glassy InGaZnO4, In atom (with a share of the trapped electrons; neighbours O at 2.19 and 2.36 Å; nearest metal Zn at 3.13 Å; 3.46 Å from the defect) at interstitial H (charge -1; as a hydroxyl; nearest metals Zn at 2.4 Å, Ga at 2.7 Å, In at 2.8 Å, In at 2.9 Å and Zn at 3.3 Å); DFT (r2SCAN) (remark: a learned potential made the glass; metals trap two of the electrons, and in HSE06 such forms are almost never as stable as charge +1; includes a lasting rearrangement of the glass); gain ΔNs in sphere-integrated s-state occupation, referenced to the same atom in the defect-free system: 0.36